DFT results

## Mg₂Pb₆Te₅SSe₂ (space group P1)
r²SCAN results
remark: doubtful: it includes the strain energy of another functional's geometry
enthalpy of mixing ΔH_mix from the Cm end members MgPb₃S₃Se and MgPb₃Te₃Se: 7.988 meV atom⁻¹

## MgPb3Te2SSe (space group P1)
HSE results
remark: doubtful: it includes the strain energy of another functional's geometry
enthalpy of mixing ΔH_mix from the Cm end members MgPb₃S₃Se and MgPb₃Te₃Se: 29.03 meV atom⁻¹